Simulation summary

Compound  System  Theory  Remark  Energy of substitution [eV]
WSTe  In substituting for W (6-fold site) in a sheet, 1 in 12  DFT (LDA)  doubtful: it includes the strain energy of another functional's geometry  3.35